Simulation summary

compound & symmetry & method & atomic volume [A^3/atom] \\
\hline
V₃IrRh & No. 63 & r²SCAN & 13.6 \\